Calculated properties

compound & case & method & remark & result \\
\hline
In-Ga-O in the amorphous phase (In:Ga at. ratio 1:1) & O atom (bonded to 3 In and 1 Ga; 2.94 Å from the defect) at interstitial H (charge -1; as a hydroxyl; nearest metals Ga at 2.4 Å, Ga at 2.5 Å, In at 2.7 Å, In at 2.7 Å and Ga at 2.7 Å) & LAK on r²SCAN geometries & such values missed their lab check; a learned potential made the glass; metals trap two of the electrons, and in HSE06 such forms are almost never as stable as charge +1; includes a lasting rearrangement of the glass & ¹⁷O NMR quadrupolar coupling parameter C_Q -3.10 MHz \\
the gas-phase dissociation SeMe(vinyl) → SeMe + C2H3 & - & PBE0-D3(BJ)//ωB97X-D3(BJ) & not checked against measurements & bond strength (BDE, 0 K) 3.11 eV \\
Ga-Zn-O in the amorphous phase (Ga:Zn at. ratio 5:1) & Ga atom (bonded to 4 O; 3.39 Å from the defect) at interstitial H (charge -1; as H on metal; nearest metals Ga at 1.7 Å, Ga at 2.0 Å, Ga at 2.5 Å, Zn at 2.9 Å and Ga at 3.1 Å) & LAK on r²SCAN geometries & such values missed their lab check; a learned potential made the glass; usually not the lowest form at this charge & ⁷¹Ga quadrupolar coupling constant C_Q -15.8 MHz \\
amorphous phase of In-Ga-Zn-O with 2:2:1 cation stoichiometry & O atom (bonded to 1 In, 1 Ga and 2 Zn at 1.90 to 2.22 Å), quenched sample no. 7, free of defects & r²SCAN with semicore states & such values missed their lab check; a learned potential made the glass & ¹⁷O NMR quadrupolar coupling parameter C_Q 1.22 MHz \\
amorphous WO3 with 4.1 OH/nm² (model of the native oxide on W) & reaction Hf(MeCp)2Me2 → Hf(MeCp)2Me* + Me* (Hf(MeCp)2Me2 = dimethylbis(methylcyclopentadienyl)hafnium), 10 Pa gas pressure, 1.46 nm² cell & transition-state theory on HSE06-D3(BJ)//r²SCAN+rVV10 & r2SCAN+rVV10 missed its lab check on sticking probabilities; one patch of a glass that a learned potential made; with estimated vibrations & log k (base 10, k in s⁻¹) for the surface reaction from the adsorbed state at 250 °C 4.5 \\
α-cristobalite SiO2(101) with 4.9 single silanols per nm² & C atom (in a molecule with no bond to the surface; bonded to 4 C; one of 2 alike) of intact adsorbed 2,2,6,6-tetramethyl-3,5-heptanedione (enol), coverage 0.61 per nm² & HSE06 ΔSCF on r²SCAN+rVV10 geometries & its lab check passed, but had no case like this & BE(C 1s) relative to E_vac of the surface prior to adsorption (single-line experimental calibration) 291.15 eV \\
individual ruthenium adatom on a two-monolayer pseudomorphic silver film on W(110) & - & transition-state theory on r²SCAN+rVV10 & not checked against measurements; the adatom is partly embedded, or the surface buckles under it; probably depends on the cell's size; the added element's arrangement is assumed & adatom hop rate per path along the easy diffusion direction at 25 °C 5.1e+06 s⁻¹; adatom hop rate per path along the easy diffusion direction at 100 °C 7.3e+07 s⁻¹; adatom hop rate per path along the easy diffusion direction at 250 °C 1.5e+09 s⁻¹; adatom hop rate per path along the easy diffusion direction at 400 °C 8.1e+09 s⁻¹ \\
IrO2⁺ + Br + 2e⁻ channel in electron ionization of gaseous IrO2Br & - & ωB97M-V//ωB97X-D3(BJ) & not checked against measurements & 0 K thermochemical threshold energy 13.43 eV \\
a-Al2O3 slab with 7.2 surface OH per nm² & reaction O-[C3H9Si]* + MoCp2H2 → O-MoH(C5H5)2* + [C3H9Si]H (MoCp2H2 = bis(cyclopentadienyl)dihydridomolybdenum) at a full inhibitor layer of (dimethylamino)trimethylsilane (bound by SiMe3(NMe2) + H* → SiC3H9* + C2H7N; 2.7 per nm²), 10 Pa gas pressure, 1.11 nm² cell & transition-state theory on rev-vdW-DF2//r²SCAN+rVV10 & not checked against measurements; from a constrained structure, not a true saddle; one patch of a glass that a learned potential made; the slab has a lower form; with estimated vibrations & Arrhenius activation energy of the reaction from the adsorbed state at 250 °C 3.50 eV; log k (base 10, k in s⁻¹) for the surface reaction from the adsorbed state at 250 °C -21.4; log10(k_rev/s⁻¹) at 250 °C -4.8; log10 of the reaction probability per impingement at T = 250 °C -33.9 \\
O2 on a (2×2)-O overlayer at fcc hollows on Ir(111), θ_O = 1/4 ML & undissociated, 0.98 molecules/nm² & RPBE & - & shortest O(adsorbate)-Ir(surface) bond length 2.01 Å \\
e + BBr3(THF) → BBr3⁻ + THF (dissociative attachment, gas phase) & thf: tetrahydrofuran & PBE0-D3(BJ)//ωB97X-D3(BJ) & not checked against measurements & 0 K thermochemical threshold energy -0.17 eV \\
CHC(ads) on CoAl(110) with Al/Co termination & - & rev-vdW-DF2 & - & shortest adsorbate-to-substrate C–Al bond distance 1.90 Å; shortest adsorbate-to-substrate C–Co bond distance 2.00 Å; carbon–carbon bond length in the adsorbate 1.34 Å; r(C–H) within the adsorbate 1.10 Å \\